Task: estimate the r2SCAN result for C on O's site next to interstitial H in monoclinic ZrO2 in P21/c (charge +1, on the O site with 3 Zr at 2.05 to 2.16 Å, atom: O with 1 C at 1.50 Å and 3 Zr at 2.18 to 2.23 Å, 1.5 Å from the defect).
Answer: ground-state Bader charge of O -1.20 e and shift in the QTAIM atomic charge of O from its value in the defect-free crystal 0.10 e

Task: estimate the r²SCAN on r²SCAN+rVV10 geometries result for an O atom (in C10H14CuO4; bonded to C and Cu, and to Mo of the surface) of the adsorbed product of the step Cu(acac)2 → Cu(acac)* + acac* on uncovered (110) face of molybdenum (coverage 0.89 per nm²) (remark: the product may have lower forms).
Answer: Bader charge on O in the ground state -1.19 e, Bader charge on O in the core-hole state, including the charge of the hole -0.75 e and adsorbate Bader electron gain in the core-hole state (overstates charge transfer) 0.79

Q: What does r²SCAN on r²SCAN+rVV10 geometries give for a surface O atom (bonded to H and 2 Al; donating an H bond to O; 2.5 Å below the adsorbate-free surface's top heavy atom) beside intact adsorbed InCl3 on amorphous Al2O3 bearing 7.2 OH groups per square nanometer (coverage 0.90 per nm²) (remark: one small patch, and a learned potential made the glass; the surface is metastable, as it has a lower form; a bond of the surface opens)?
A: The Bader charge on O in the ground state is -1.55 e and the Bader charge on O in the core-hole state, including the charge of the hole is -0.91 e.

Q: What does r2SCAN give for an O atom (bonded to 3 Ta at 1.97 to 2.75 Å and 1 Ti at 2.07 Å; 2.1 Å into the amorphous Ta2O5 from the electrode's outer plane) in a stack of TiN(001)/amorphous Ta2O5/TiN(001) (remark: one small model of the interface)?
A: The Bader charge on O in the ground state is -1.29 e and the electron accumulation on the atom upon its core ionization, counted over bands within approx. 1 eV of the Fermi level is -0.01.

Task: estimate the r2SCAN result for an O atom (bonded to 1 Ta at 1.97 Å and 2 Hf at 2.02 to 2.32 Å; 2.1 Å into the amorphous HfO2 from the electrode's outer plane) in a stack of amorphous HfO2 capacitor with TaN(001) electrodes and 4.8 excess O atoms per nm² (remark: one small model of the interface; the stack has a lower, rebuilt form).
Answer: Bader charge on O in the ground state -1.27 e and electron accumulation on the atom upon its core ionization, counted over bands within approx. 1 eV of the Fermi level 0.00

Q: What does r²SCAN on r²SCAN+rVV10 geometries give for a surface O atom (bonded to Si, and to Ga of the adsorbate; 0.9 Å below the adsorbate-free surface's top heavy atom) beside reacted GaMe3 (split into C2H6Ga (on O) and CH3 (on Si)) on dried amorphous SiO2, with strained, exposed Si and 1.4 free OH per nm² (coverage 0.69 per nm²) (remark: one small patch, and a learned potential made the glass; the surface is metastable, as it has a lower form; other products may be lower)?
A: The Bader charge on O in the ground state is -1.47 e and the Bader charge on O in the core-hole state, including the charge of the hole is -0.84 e.

Q: What does r2SCAN give for a vanadium-on-In substitution in bixbyite indium sesquioxide (charge +2, on the In site with 6 O at 2.13 to 2.23 Å, atom: O with 1 V at 1.80 Å and 3 In at 2.36 to 2.38 Å, 1.8 Å from the defect)?
A: The ground-state Bader charge of O is -1.14 e and the shift in the QTAIM atomic charge of O from its value in the defect-free crystal is 0.15 e.

Q: What does r²SCAN on r²SCAN+rVV10 geometries give for a surface O atom (bonded to 3 Zn; 1.8 Å below the surface's top heavy atom; one of 4 alike) of fluorinated wurtzite ZnO(10-10), with 11.9 F per nm² (remark: the surface is metastable, as it has a lower form)?
A: The Bader charge on O in the ground state is -1.22 e and the Bader charge on O in the core-hole state, including the charge of the hole is -0.75 e.

Q: What does r²SCAN on r²SCAN+rVV10 geometries give for an O atom (bonded to C, and to 3 Ru of the surface) of intact adsorbed acetone on uncovered (0001) face of ruthenium (coverage 0.99 per nm²)?
A: The Bader charge on O in the ground state is -1.04 e, the Bader charge on O in the core-hole state, including the charge of the hole is -0.71 e and the adsorbate Bader electron gain in the core-hole state (overstates charge transfer) is 0.75.

Q: What does r2SCAN give for an O atom (bonded to 3 Zr at 2.02 to 2.16 Å; 3.9 Å into the amorphous ZrO2 from the electrode's outer plane) in a stack of amorphous ZrO2 between TiN(001) electrodes with 5.2 more O per nm² (remark: one small model of the interface)?
A: The Bader charge on O in the ground state is -1.27 e and the electron accumulation on the atom upon its core ionization, counted over bands within approx. 1 eV of the Fermi level is 0.00.

Q: What does r2SCAN give for the V_Ti–O complex in TiB2 (titanium diboride) in P6/mmm (O next to 2 B)?
A: The q_Bader(O) is -1.60 e and the V_Bader(O) is 9.9 Å3.

Q: What does r²SCAN on r²SCAN+rVV10 geometries give for a surface O atom (bonded to 3 Hf, and to Hf of the adsorbate; 3.6 Å below the adsorbate-free surface's top heavy atom; one of 2 alike) beside intact adsorbed Hf(OMe)4 on amorphous HfO2 bearing 6.7 OH groups per square nanometer (coverage 0.84 per nm²) (remark: one small patch, and a learned potential made the glass)?
A: The Bader charge on O in the ground state is -1.34 e, the Bader charge on O in the core-hole state, including the charge of the hole is -0.81 e and the difference between the highest and lowest initial-state O 1s shifts of like atoms is 0.14 eV.